Calculated properties

Crystal, Space group, Method, Result
Hf₂N₂Se, P6₃/mmc, DFT-r2SCAN, m* of holes parallel to the (001) plane 0.63 m0; effective mass of holes in the c direction 0.30 m0
Ba₃MgRu₂O₉, P3̄m1, DFT-r2SCAN, m* of holes parallel to the (001) plane 2.9 m0; effective mass of holes in the c direction 3.2 m0
CsV₃O₆(TeO₃)₂, P6₃, DFT-r2SCAN, m* of holes parallel to the (001) plane 3.7 m0
RbCuZrS₃, Cmcm, DFT-r2SCAN, effective mass of holes in the a direction 0.32 m0; effective mass of holes in the c direction 0.85 m0; effective mass of holes in the b direction 25 m0
Al₂TeSe₂, I4₁md, r²SCAN+rVV10, m* of holes parallel to the (001) plane 1.9 m0; effective mass of holes in the c direction 4.6 m0
NdCdPO, R3̄m, DFT-r2SCAN, m* of holes parallel to the (001) plane 0.36 m0; effective mass of holes in the c direction 2.2 m0
NaCuCl₃, P1̄, r²SCAN+rVV10, [011] hole mass 2.3 m0
CaCo₂(PO₄)₂, C2/c, r²SCAN+U, effective hole mass along a direction tilted 6° from the c axis 1.9 m0; hole mass 6° off the bc-plane normal 9.4 m0; effective mass of holes in the b direction 12 m0